Simulation summary

Within r²SCAN, the neutral nitrogen vacancy in N₃O₆Sc₇ [P-31m] (N-rich conditions) is found to have an E_form of 3.61 eV. Within r²SCAN, the neutral oxygen vacancy in Be₃LiNaO₄ [P-1] (O-rich conditions) is found to have an E_form of 7.32 eV. The neutral oxygen vacancy in DAG (Al₅Dy₃O₁₂) (O-rich conditions) was studied in r²SCAN, where its E_form equals 7.00 eV. The neutral bismuth vacancy in As₈Bi₈O₂₃ [P1] (Bi-rich conditions) was studied in r2SCAN+rVV10, where its E_form equals 1.88 eV. Within r²SCAN, the neutral tin vacancy in half-Heusler HfPdSn [F-43m] (Sn-rich conditions) is found to have an E_form of 4.74 eV. The neutral nitrogen vacancy in N₂ScZr [R-3m] (N-rich conditions) was studied in r²SCAN, where its E_form equals 4.24 eV. Within r²SCAN, the neutral aluminum vacancy in Al₈C₇Zr [R-3m] (Al-rich conditions) is found to have an E_form of 4.50 eV. Within r²SCAN, the neutral selenium vacancy in Cs₂Pd₃Se₄ [Fmmm] (Se-rich conditions) is found to have an E_form of 2.37 eV. Within r²SCAN, a neutral N vacancy in Zr3ReN6 [Cmc21] (N-rich) is found to have an E_form of 1.48 eV. Within r²SCAN, the neutral oxygen vacancy in As₄Hf₃O₁₈Ti [Cm] (O-rich conditions) is found to have an E_form of 1.80 eV. Within r²SCAN, the neutral nickel vacancy in Ni₄Pt₂Ta₃ [Immm] (Ni-rich conditions) is found to have an E_form of 1.78 eV. The neutral oxygen vacancy in BiLi₃O₆Zn₂ [Fddd] (O-rich conditions) was studied in r2SCAN+rVV10, where its E_form equals 2.26 eV. The neutral oxygen vacancy in O₆SnTe₂ [Pa-3] (O-rich conditions) was studied in r²SCAN, where its E_form equals 3.14 eV. The neutral magnesium vacancy in CoIr₂Mg₂Ni [Cmcm] (Mg-rich conditions) was studied in r²SCAN, where its E_form equals 2.76 eV. A neutral N vacancy in Be3NbN3 [P-6m2] (N-rich) was studied in r²SCAN, where its E_form equals 4.23 eV. Within r²SCAN, a neutral Pt vacancy in Ba3Pt7Au8 [P-62m] (Pt-rich) is found to have an E_form of 0.13 eV. The neutral nitrogen vacancy in GaGe₇N₁₆Zn₈ [P1] (N-rich conditions) was studied in r²SCAN, where its E_form equals 0.28 eV. Within r²SCAN, the neutral nitrogen vacancy in MgNSi [P-3m1] (N-rich conditions) is found to have an E_form of 2.71 eV. Within r2SCAN+rVV10, the neutral oxygen vacancy in FeLaMgO₆Sr [P2₁/m] (O-rich conditions) is found to have an E_form of 2.21 eV. Within r²SCAN, the neutral nitrogen vacancy in HfN₃Sc₂ [P-3m1] (N-rich conditions) is found to have an E_form of 4.41 eV. Within r2SCAN+rVV10, the neutral sulfur vacancy in CaPb₂S₃ [Immm] (S-rich conditions) is found to have an E_form of 3.14 eV. The neutral oxygen vacancy in CdHfO₃ [Pnma] (O-rich conditions) was studied in r²SCAN, where its E_form equals 4.98 eV. Within r²SCAN, the neutral sulfur vacancy in CuKLu₂S₄ [Cmcm] (S-rich conditions) is found to have an E_form of 3.69 eV. Within r²SCAN, the neutral oxygen vacancy in As₃B₄O₁₆Sb [R3] (O-rich conditions) is found to have an E_form of 2.13 eV. Within r²SCAN, the neutral nitrogen vacancy in C₁₉Hf₂₆Mo₄N₁₃Nb₂ [P4/mmm] (N-rich conditions) is found to have an E_form of 0.43 eV. The neutral nickel vacancy in Ga₃Ni₂ [Cm] (Ni-rich conditions) was studied in r²SCAN, where its E_form equals 0.08 eV. The neutral palladium vacancy in Pb₃Pd₅ [Pmma] (Pd-rich conditions) was studied in r²SCAN, where its E_form equals 0.05 eV. Within r2SCAN+rVV10, the neutral oxygen vacancy in Bi₂O₆Sr [P-31m] (O-rich conditions) is found to have an E_form of 2.02 eV. The neutral nitrogen vacancy in HfMgN₃Sc [Imm2] (N-rich conditions) was studied in r²SCAN, where its E_form equals 3.51 eV. Within r2SCAN+U, the neutral oxygen vacancy in Nd₂NiO₄ [I4/mmm] (O-rich conditions) is found to have an E_form of 4.72 eV. The neutral tellurium vacancy in AsBiTe₃ [P2₁/m] (Te-rich conditions) was studied in r2SCAN+rVV10, where its E_form equals 1.18 eV. The neutral oxygen vacancy in O₆TaTiTl [P2₁/c] (O-rich conditions) was studied in r2SCAN+U, where its E_form equals 2.71 eV.